Calculations on the reaction Mo(NtBu)2(NMe2)2 → C12H29MoN4* + H* (by C-H scission; Mo(NtBu)2(NMe2)2 = bis(tert-butylimido)bis(dimethylamido)molybdenum) on bare W(110) (1.48 nm² cell) with r²SCAN+rVV10 yield a Bader charge on the reacting C atom in the transition state of 0.16 e and a Bader charge on the reacting H atom in the transition state of -0.23 e.
With r²SCAN+rVV10, we obtain for the reaction C3H8ClSi* + H2 → SiMe3Cl + H* at a full inhibitor layer of chlorotrimethylsilane (bound by SiMe3Cl → SiC3H8Cl* + ½ H2; 1.9 per nm²) on Ru(0001) (clean surface) (1.57 nm² supercell) (remark: some of the layer's molecules broke further as it was packed; the reference surface relaxed to a lower form; the surface rearranged as it relaxed) a Bader charge on the reacting C atom in the transition state of -0.99 e and a Bader charge on the reacting Cl atom in the transition state of -0.75 e.
With r²SCAN+rVV10, we obtain for the reaction Mo(PhEt)2 → C16H19Mo* + H* (by C-H scission; Mo(PhEt)2 = bis(ethylbenzene)molybdenum) at a full inhibitor layer of ethanol (bound by EtOH → C2H5O* + ½ H2; 5.9 per nm²), less one molecule per cell, on Mo(110) (clean surface) (1.54 nm² supercell) (remark: an unconfirmed saddle; the inhibitors move aside, over an unknown barrier; the reference layer relaxed to a lower form) a Bader charge on the reacting C atom in the transition state of -0.26 e and a Bader charge on the reacting H atom in the transition state of -0.15 e.
With r²SCAN+rVV10, we obtain for the reaction O-SiMe2(NMe2)* + H → O-SiMe(NMe2)(CH2)* + H2 (hydrogen abstraction by a radical; following O-H* + SiMe2(NMe2)2 → O-SiMe2(NMe2)* + HNMe2; the grafted Si is bonded to one O of the surface) on SiO₂(101) surface (α-cristobalite) bearing 4.9 OH/nm² as single silanols (1.63 nm² surface cell) a Bader charge on the reacting C atom in the transition state of -0.83 e.
With r²SCAN+rVV10, we obtain for the reaction SiH2Cl* + H* → SiH2* + HCl(g) (elimination from an adsorbed fragment; the group's Cl leaves with the other site's H, and its Si atom bonds to that site) at an atom of a step's edge and the lower terrace's nearest (Si-SiH2Cl and C-H) on otherwise H-passivated 4H-SiC(0001̄) surface with bilayer-high steps (2.62 nm² surface cell) a Bader charge on the reacting C atom in the transition state of -2.52 e, a Bader charge on the reacting H atom in the transition state of 0.29 e, a Bader charge on the reacting Si atom in the transition state of 1.89 e and a Bader charge on the reacting Cl atom in the transition state of -0.64 e.
With r²SCAN+rVV10, we obtain for the reaction Ru(EtCp)2 → C14H17Ru* + H* (by C-H scission; Ru(EtCp)2 = bis(ethylcyclopentadienyl)ruthenium) at a full inhibitor layer of aniline (bound by aniline → C6H6N* + ½ H2; 5.4 per nm²), less one molecule per cell, on Cu(111) (clean surface) (1.48 nm² supercell) a Bader charge on the reacting C atom in the transition state of -0.16 e and a Bader charge on the reacting H atom in the transition state of -0.14 e.
Calculations on the reaction Mo(NtBu)2(NMe2)2 → C12H29MoN4* + H* (by C-H scission; Mo(NtBu)2(NMe2)2 = bis(tert-butylimido)bis(dimethylamido)molybdenum) on bare Pt(111) (1.07 nm² cell) with r²SCAN+rVV10 (remark: its electronic state is in doubt) yield a Bader charge on the reacting C atom in the transition state of 0.22 e and a Bader charge on the reacting H atom in the transition state of 0.11 e.